At the HSE06 level, V_Zn–Al_Ga in ZnGaInO4 (P2/m, no. 10) (ordered cation arrangement, net magnetization 0 μB (q = 0), 1 μB (q = -1), local-minimum rather than ground-state structure for q = 0) (remark: one charge is never the lowest (negative U); may be a broken-symmetry spin state) shows a mass-weighted structural difference ΔQ = (Σ m_i ΔR_i²)^½ between charge states 0 and -1 of 4.96 amu^½ Å and a largest single-atom relaxation between charge states 0 and -1 of 0.28 Å.
According to rev-vdW-DF2, an isolated Ti atom on a MoS2 monolayer under 1.5% in-plane biaxial tensile strain (remark: the same calculation in r2SCAN+rVV10 missed its lab check on metal adatoms; the adatom is metastable, as it's lower once it enters or rearranges the surface; functionals disagree on its spin) has an E_b of the adatom relative to the free atom (negative = bound) of -2.996 eV.
According to PBEsol at r2SCAN's lattice, Mg_Si–B_Si in 4H-SiC (4H polytype, charge -1, C1 symmetry, local vibrational mode: the 2nd highest of 3, in a phonon gap) (remark: its lab check passed, but had no case like this; the ground state's spin is unsure) has a mode frequency (harmonic) of 687 cm-1.
At the rev-vdW-DF2 level, the band of the symmetric Si-Cl stretch of Cl bonded to Si (mixed with the Si-Si stretch of Si bonded to three Cl and Si; motion of the slab's own bonds; one mode per cell) at the reacting site after the step Si-H* + SiCl4 → Si-SiCl3* + HCl on H-terminated Si(100)-(2×1) (one H per dimer atom) (1.2 nm² per periodic cell) (remark: the product may have lower forms; less sure, as it couples to atoms that were held) shows a harmonic normal-mode frequency of 375 cm-1.
According to RPBE//rev-vdW-DF2, the reaction Cu(Me-amd)* → Cu(CH3NC(CH3)NCH2)* + H* on Al/Cu-terminated η2-CuAl(001) (axes b < c < a) (Me-amd: N,N'-dimethylacetamidinate) (remark: this method puts whole depositions too far uphill) has a reaction energy with each species adsorbed separately of 0.13 eV.
According to DD-PBE0 on HSE06 geometries, V_O–Y_Al in α-Al2O3 (charge +1, spin 1/2, about C1 symmetry, nucleus: O with 4 Al at 1.85 to 1.99 Å, 1.95 Å from the atom with the most spin) has a ¹⁷O A_iso of -38.7 MHz, an anisotropic ¹⁷O hyperfine coupling constant b (A∥ = a + 2b) of -6.23 MHz, a ¹⁷O nuclear quadrupole coupling e²Qq/h of 2.73 MHz and a spin density integrated over the atom's Voronoi cell of 0.042 electrons.
At the HSE06-D3(BJ)//r2SCAN+rVV10 level, the etch step *Sn + *OH + HF(g) → *Sn-F + H2O(g) (HF turning OH into H2O) on hydroxylated rutile SnO2(110), with 4.7 terminal OH and 4.7 bridging OH per nm² (1.29 nm² cell) (remark: sensitive to the slab's thickness) shows a calculated initial thin-slab band gap including surface states of 3.36 eV, a vacuum-referenced highest occupied eigenvalue of the slab prior to the step of -8.41 eV, a slab LUMO energy vs. vacuum before the reaction step of -5.05 eV, a calculated HOMO–LUMO gap of the thin slab after the step (including surface states, any gaseous product removed) of 3.33 eV, a highest occupied energy level of the slab relative to vacuum after the reaction step and removal of any gaseous product of -8.58 eV and a slab LUMO energy vs. vacuum after reaction, with any gas-phase product removed of -5.24 eV.
At the r²SCAN level, TaLiO3 (R3c, no. 161) (LiNbO3-type, equibiaxial tensile strain in the (11-20) plane, relaxed along the plane normal) shows a stiffness of the softest long-wavelength acoustic mode at 4% biaxial strain of 46.0 GPa and a stiffness of the softest long-wavelength acoustic mode at 6% biaxial strain of 9.0 GPa.
At the optB88-vdW//rev-vdW-DF2 level, RuF5 adsorbed on NH-precovered Ru(0001) with 7.9 NH per nm² (slab cell with a surface area of 1.02 nm²) (remark: the same calculation in rev-vdW-DF2 missed its lab check on clean surfaces; the layer rearranges into a higher form than its reference, and a lower one may exist) shows an adsorption energy, with more negative values meaning stronger binding of -4.30 eV and a weakening of adsorption relative to the clean surface (positive if weaker) of 0.21 eV.
At the LC-ωPBE-D3(BJ)/SMD//B3LYP-D4 level, aqueous-phase Sn–O bond scission by HF + H3O⁺ in the SnO model cluster Sn(OH)-OSnOH (route starting with metal binding of the new group, in 1 M pre-associated etchant with 3 extra explicit solvent waters) (remark: this method missed its lab check; no saddle was found, so a constrained structure stands in for it; includes the metal's uptake of water; the metal may hold too few waters; forms with a further bridge, which can be much lower, were left out) shows a G_rel(TS2) at 25 °C (Sn–O bond rupture, isolated reactants = 0) of -121.4 kJ mol⁻¹.
According to r2SCAN+rVV10, the reaction HF(g) → HF(surface, split or whole) on HF-adsorbed hydroxylated β-Ga2O3(010) (2.9 HF/nm² on a surface with 5.8 terminal and 5.8 bridging OH/nm²) (1.37 nm² slab cell) (remark: not checked against measurements; the starting surface has a lower form) has a mean energy of reaction for building up this coverage from zero of -1.42 eV and an interval-averaged reaction energy (coverage from 1.5/nm² to the current coverage) of -1.32 eV.
At the HSE06 at r2SCAN's lattice level, Si on In's site next to a vacancy of O in bixbyite In2O3 (Ia-3) (charge +3, C1 symmetry) shows an average Si–O bond length over 4 bonds to the defect Si of 1.673 Å.
According to rev-vdW-DF2, the elementary step SiH3Cl* → SiH3* + Cl* on RuSi(110) (CsCl structure, Ru/Si termination) precovered with 12.3 F nm⁻² (slab cell with a surface area of 0.97 nm²) (remark: this method missed its lab check on clean surfaces' barriers; the layer has a lower arrangement that the search missed; the barrier may be far too high, as the path may not begin at the reactant's lowest pose; the surface itself rearranges; counts from the reactant's rearranged layer; the top may be too high, as its layer is in a higher form than the reactant's; may include a further rebuilding of the surface; only an estimate, as no saddle converged) has an apparent activation barrier, referenced to the gas-phase reactant of 0.87 eV.
According to r2SCAN with HSE06 band edges, Pt on Zn's site in MgZn7Se8 (F-43m) (an ordered alloy, on the 4b site with 4 Se neighbours at a mean 2.47 Å) has a zero-phonon transition energy for electron capture by the q = +1 defect of 1.70 eV, a lattice reorganization energy λ (e⁻ capture, initial q = +1) of 0.28 eV, a ⟨ħω⟩ (e⁻ capture, initial q = +1) of 19 meV, a S (Huang–Rhys, lower bound) for e⁻ capture at q = +1 of 15.1, a configuration-coordinate crossing-point barrier for electron capture by the +1 charge state of 1.79 eV and a full width at half maximum of the emission band at room temperature for electron capture at charge +1 of 0.29 eV.
According to r²SCAN, an Cr atom inserted into amorphous InGaZnO4 (charge +4, Fermi level at the gap centre, ⟨lowest-energy site⟩ averaged over the simulation cells) (remark: not checked against measurements; a learned potential made the glass) has a dissolution energy relative to bulk Cr of -3.74 eV and an E_sol (ref. free Cr atom) of -7.23 eV.
At the r2SCAN molecular dynamics level, one impact of a neutral 50 eV Ar atom on clean (111) surface of copper (55° off-normal incidence, aimed along a line 1.03 Å from one top-layer Cu atom and 1.82 Å from another, substrate temperature 0 K) (remark: one trajectory, not a mean) shows a kinetic energy of the atoms remaining in or on the target in the last MD frame (206 fs) of 3.80 eV, a potential energy change at the end of the simulation (206 fs) of 2.98 eV and a heat carried away to the surrounding material via damping during the entire 206 fs simulation of 6.78 eV.
According to LDA on PBEsol geometries, Ru24W36C40 in the amorphous state (quenched from the melt) (remark: some light atoms bonded to each other; not fully relaxed; a learned potential made the glass) has a D(E_F) of 0.49 states/(eV atom).
According to rev-vdW-DF2//r2SCAN+rVV10, the reaction BH3(g) → BH2* + H* (dissociative adsorption) at two neighbouring top atoms (bare C and bare C) on diamond (111) face with all other surface sites capped by H atoms (in-plane supercell area 0.88 nm²) (remark: not checked against measurements; a structure isn't fully relaxed; its electronic state is in doubt) has an E(product) − E(separated reactants) of -3.95 eV.
At the r²SCAN level, interstitial O at the core of the 30° Shockley partial dislocation with P core atoms in InP (F-43m, no. 216) (Burgers vector 1/6⟨112⟩, line along ⟨110⟩, glide plane (111), core structure: glide set, with its core atoms paired along the line, one defect per 16.7 Å of line) shows a nearest-neighbour distance of O in the bulk, charge state 0 of 1.58 Å, a Löwdin charge of O in the bulk, charge state 0 of -0.77 e and a relaxation volume in the bulk, charge state 0 of 13.8 Å³.
According to r²SCAN, Sb_Zr in ZrSi2 (Cmcm, no. 63) (chemical-potential range limited by precipitation of the pure elements or by vacancies forming spontaneously, without other compounds as competing phases) (remark: not checked against measurements) has a solution energy of Sb under Zr-rich conditions, relative to bulk Sb of 4.97 eV and a solution energy of Sb under Si-rich conditions, relative to bulk Sb of 3.39 eV.
At the ωB97M-V/SMD//B3LYP-D4 level, the aqueous cleavage of the Ge-Ge bond of Ge(OGeH3)2(GeH3)-GeH3 (a cluster model of germanium under its native oxide) by F⁻ (microsolvated by 3 additional H2O, c(etchant) = 1 mol/L, direct path without an adduct) (remark: this method missed its lab check; ωB97M-V's barriers for Ge and SiGe are far above those from measured etch rates) shows a ΔE‡_elec(gas) contribution to ΔG‡ (25 °C) of -45.6 kJ mol⁻¹, a continuum solvation correction ΔΔG_solv to the free-energy barrier at 25 °C of 101.7 kJ mol⁻¹, a zero-point energy contribution to the Gibbs free energy of activation at 25 °C of -2.2 kJ mol⁻¹, a thermal enthalpy contribution to the Gibbs free energy of activation at 25 °C of -5.0 kJ mol⁻¹ and an entropy correction (-TΔS) to the Gibbs activation energy at 25 °C of 69.0 kJ mol⁻¹.
According to ωB97M-V/SMD//B3LYP-D4, aqueous etching of the Si–O linkage of the cluster Si(OH)3-OCH3, a model of deposited SiO2, by H3PO4 (3 additional explicit H₂O, etchant at 1 mol L⁻¹, associative reaction path) (remark: this method missed its lab check) has an electronic energy of the exit-channel complex relative to the separated-reactant asymptote of -58.9 kJ mol⁻¹.
At the LAK on r2SCAN geometries level, an O atom (bonded to 1 In, 1 Ga and 1 Zn; to 2 In, 1 Ga and 1 Zn without the defect; 3.20 Å from the defect) at an O vacancy holding one H (charge -1; as H on metal; the missing O was bonded to 1 In, 1 Ga and 1 Zn; nearest metals Ga at 1.5 Å, Zn at 1.9 Å, In at 2.0 Å, Zn at 3.4 Å and Zn at 3.7 Å) in non-crystalline In–Ga–Zn oxide with [In]:[Ga]:[Zn] = 2:1:2 (remark: such values missed their lab check; a learned potential made the glass; it may ionize in a larger cell; metals trap two of the electrons, and in HSE06 such forms are almost never as stable as charge +1) shows a ¹⁷O quadrupole coupling C_Q (eQV_zz/h) of 2.63 MHz.
At the PW6B95-D3(BJ)//ωB97X-D3(BJ) level, the gas-phase abstraction Cu(P(CH3)3)(acac) + NH2 → Cu(P(CH2)(CH3)2)(acac) + NH3 (acac: acetylacetonate) (remark: the same calculation in ωB97M-V missed its lab check on transition metals' reaction enthalpies) shows a heat of reaction ΔH at 298 K of -41.0 kJ mol⁻¹.